Compound; Space group; System; Functional; Remark; Result
Au3Cr; #221; -; PBEsol+DMFT; not the ground state; "largest lasting magnetic moment of any d shell in the paramagnetic regime 4.536 Bohr magnetons; instantaneous d-shell moment (maximum over sites) 4.590 Bohr magnetons"
ordered In0.25Al0.75As0.5Sb0.5; #160; -; HSE; -; calculated E_gap 1.10 eV
AsCu2LaP; #107; -; r²SCAN; -; room-temperature resistivity 34.1 uOhm cm
HfTa2W5; #115; -; GGA-PBEsol; -; "electronic DOS in a window of about ±0.2 eV centered on the Fermi energy 0.697 states/eV per atom; Voigt–Reuss–Hill shear modulus 97.15 GPa; Young's modulus (Voigt–Reuss–Hill average) 258.7 GPa; elastic stiffness constant C11 386.8 GPa; elastic stiffness constant C12 202.5 GPa; elastic stiffness constant C13 187.0 GPa"
Ba3HfO9TiZr; #156; -; optB88-vdW; -; V/N 14.3 Å³/atom
O4SnTi; #65; -; PET-OMat-S (machine-learned potential); -; V/N 11.7 Å³/atom
Al2IrRu3Ti2; #119; -; r²SCAN; -; E_f -0.96 eV atom⁻¹
MgPbYZn2; #119; -; LDA; -; V/N 20.2 Å³/atom
ordered Zr2Ge0.5Si0.5; #97; under biaxial strain of -4.5% in the (100) plane, other dimensions fixed; GGA-PBEsol; -; min. optical phonon freq. at Γ (imag. as negative) 144.7 1/cm
ordered Ba0.5Ca0.5S; #194; -; HISS; -; V/N 27.3 Å³/atom
GaIn4N6Y; #12; -; GGA-PBEsol; doubtful: the gap is so narrow that the bands may be crossed or inverted; calculated E_gap 0.11 eV
NbW3; #131; -; HSE; -; E_f 0.09 eV atom⁻¹
HfO2; Pca21; +2.4% shear strain between [100] and [010]; BEEF-vdW; -; "E_strained − E_unstrained 2.471 meV per atom; shear stress 2.909 GPa"
Ti5W; P4/mmm; -; r²SCAN; -; (ρλ)_c 12.96 10⁻¹⁶ Ω m²
Ru2RhNiAl4; Pmm2; -2% uniaxial strain along [100]; r²SCAN; -; "e-ph coupling constant 0.099; electronic MFP λ_e (T = 300 K) 37.29 nm"
CoPTi4; #97; -; r²SCAN; -; (ρλ)_c 12.29 10⁻¹⁶ Ω m²
MgS3Zn2; #119; [001], [110] shear strain component = +2.25%; vdW-DF-cx; -; "E_strained − E_unstrained 1.139 meV per atom; shear stress 0.782 GPa"
BaRb2S4Th; #10; cell parameters taken from Rb2BaThSe4; GGA-PBEsol; -; "min. optical phonon freq. at Γ (imag. as negative) 24.48 1/cm; one-third of the trace of the high-frequency dielectric tensor 4.339; n_avg (long-wavelength limit, mean over directions) 2.083"
Al3Ni2Ru; #123; -; MS1; -; E_f -0.74 eV atom⁻¹
Sc2Te; #186; -; LDA; -; electronic DOS in a window of about ±0.2 eV centered on the Fermi energy 1.305 states/eV per atom
RhTa; #62; -; LDA; -; electronic DOS in a window of about ±0.2 eV centered on the Fermi energy 0.563 states/eV per atom
AgCu8; #139; -; HSE; -; E_f 0.03 eV atom⁻¹
rutile titanium dioxide; -; [110], [001] shear strain component = +3.6%; r²SCAN; -; "mean nearest-neighbor separation 1.939 Å; minimum distance from O to its nearest neighbors 1.930 Å; first-shell O bond distance (max.) 1.981 Å"
ClLiO2; #63; -; DD-r²SCANH; -; calculated E_gap 7.09 eV
Be2SSe; P-4m2; at 4 GPa; PET-OMat-S (machine-learned potential); -; V/N 15.2 Å³/atom
Pd2Pt; #63; -1.5% axial strain in the [001] direction; GGA-PBEsol; -; min. optical phonon freq. at Γ (imag. as negative) 106.2 1/cm
Cl6Fr2InTl3; #38; -; TASK; -; orientationally averaged effective hole mass (harmonic average) 0.839 m₀
ScIrCu; Cmcm; -; r²SCAN; without LO-TO splitting; ω_max(Γ) 257 1/cm
AsBaRh2; #166; -; GGA-PBEsol; -; bulk modulus K 77 GPa
Ba2Zn4Al2SiGe; Amm2; -; LDA; -; V/N 20.4 Å³/atom
BiIrZr; #216; cell parameters taken from ZrIrSb; HSE; -; calculated E_gap 1.40 eV
ordered Sr0.25Ca0.75O; #221; under biaxial strain of +3% in the (001) plane, other dimensions fixed; RS-DDH; -; calculated E_gap 5.94 eV